{"compound": "interstitial O near the interface of SiO2 on Si(111)", "system": "0.6 Å into the Si from interface 1, bonded to 2 Si at charge 0, bonded to 2 Si at charge -2", "method": "HSE06", "remark": "one site in one model; its rebonding leaves an atom further out short of a bond; this method missed its lab check", "Fermi contact coupling of 29Si at the atom carrying the most spin, charge state -1 [MHz]": -196.3}
{"compound": "pristine (-111) facet of m-HfO2", "system": "surface Hf atom (bonded to 6 O, and to O of the adsorbate; 1.3 Å below the adsorbate-free surface's top heavy atom) beside reacted SiMe3(OH) (split into C3H9OSi (on Hf) and H (on O)), adsorbed at a surface density of 0.76 × 10¹⁴ per cm²", "method": "PBEsol ΔSCF on r2SCAN+rVV10 geometries", "remark": "its lab check passed, but had no case like this; its calibration, in a metal, may not carry over; other products may be lower; less sure for a transition metal in a compound", "Hf 4f7/2 core-level binding energy (CLBE, from the surface's pre-adsorption vacuum level, aligned to one measured peak) [eV]": 20.98}
{"compound": "Si3Ge (space group P-4m2) in which Sn replaces 0.521% of the Si atoms (1.9×10²⁰ cm⁻³)", "system": "long-range-ordered alloy, q = 0 dopant with periodic images, nearest neighbors 2 Si and 2 Ge, r2SCAN lattice of the undoped host, site point group mm2, no SOC", "method": "r2SCAN", "remark": "not checked against measurements; another form is close in energy, and other methods may prefer it", "number of mobile carriers per dopant in the bands of the host": 0.00}
{"compound": "a-InGaZnO4 terminated by OH at an areal density of 6.9 nm⁻²", "system": "band of the O-H stretch of OH bonded to Ga (one mode per cell) at the reacting site after the step O-H* + AlMe3 → O-AlMe2* + CH4, lateral cell size 1.2 nm²", "method": "rev-vdW-DF2", "remark": "not checked against measurements; one small patch, and a learned potential made the glass; the product may have lower forms", "out-of-plane IR intensity per cell [km/mol]": 6.0}
{"compound": "amorphous In-Ga-Zn oxide (In:Ga:Zn = 1:1:2)", "system": "Zn atom (neighbours O at 1.93, 1.97 and 2.01 Å; H at 1.65 Å; nearest metal Zn at 2.77 Å; 1.65 Å from the defect) at interstitial H (charge -1; as H on metal; nearest metals Zn at 1.6 Å, Ga at 1.7 Å, Ga at 3.5 Å, In at 3.5 Å and In at 3.6 Å)", "method": "HSE06 ΔSCF on r2SCAN geometries", "remark": "not checked against measurements; a learned potential made the glass; usually not the lowest form at this charge; without the cell's charged background, about 0.2 eV higher per unit of positive charge", "Zn 2p core-level shift (CLS) from the mean Zn binding energy in the pristine film [eV]": -0.13}
{"compound": "gas-phase reaction of RhCl(CO)2 with GeH4 giving the oxidative-addition product RhH(GeH3)Cl(CO)2", "method": "ωB97X-D3(BJ)", "ΔS_r(T = 298 K, P = 1 bar) [J/(mol K)]": -141.8, "zero-point vibrational energy contribution to the heat of reaction [kJ/mol]": 5.9}
{"compound": "Si dangling bond with N_2O back-bonds and its Si swapped for P, in the interface region of Si2N2O on a Si(001) substrate", "system": "depth in a-Si2N2O = 3.4 Å, relative to interface 2", "method": "HISS", "remark": "one site in one model; not checked against measurements", "passivation reaction energy (negative if exothermic) exchanging atoms with black P and Si (Fermi level at mid-gap of Si) [eV]": 1.97}
{"compound": "hydroxylated (101) face of α-cristobalite SiO2 with 4.9 OH nm⁻² present as single silanols", "system": "band of the bend of OH bonded to Si (mixed with the Si-O stretch of OH bonded to Si; one mode per cell) at the reacting site after the step O-HfBr3* + H2S → O-HfBr2(SH)* + HBr (earlier: HfBr4 binds at O-H and loses Br as HBr), lateral cell size 1.6 nm²", "method": "r2SCAN+rVV10", "remark": "such values missed their lab check in r2SCAN+rVV10; the product may have lower forms", "harmonic frequency [cm^-1]": 1011}